| Crystal | System | Method | Remark | Result |
|---|---|---|---|---|
| reaction HI* → H* + I* on Ru(0001) precovered with 1.9 chd per nm² | 1.59 nm² cell, chd: 1,3-cyclohexadiene | rev-vdW-DF2 | this method missed its lab check on clean surfaces' barriers; the saddle is mainly another motion than the bond's breaking; the top lies below the separated reactants or products | activation barrier from the adsorbed reactant -0.04 eV; reverse activation barrier from the separately adsorbed products 2.29 eV |
| GaAs(110) slab with a single H adsorbed on every top-layer As and a single OH on every top-layer Ga | band of the rock of CH3 bonded to Si (mixed with the antisymmetric Si-C stretch of CH3 bonded to Si; the 2nd highest in wavenumber of 3 such; 2 modes per cell) at the reacting site after the step O-H* + SiMe3(NMe2) → O-SiMe3* + HNMe2, in-plane cell area of 1.4 nm² | r2SCAN+rVV10 | the product may have lower forms | harmonic wavenumber of the band's lowest mode 746 cm-1; harmonic wavenumber of the band's highest mode 757 cm-1 |